DFT results

formula  symmetry  theory  CIELAB lightness L*  a* (CIELAB colour)  CIELAB b*  CIELAB chroma C*
Hf3IrC  Cmcm  DFT-r2SCAN  76  1  4  5
orthorhombic TaVMo₂  Pmma  DFT-r2SCAN  80  -1  2  2
NbTe3  P21/m  r2SCAN+rVV10  70  1  -6  6
orthorhombic CuAgZn₆  Pmm2  DFT-r2SCAN  83  -2  -7  7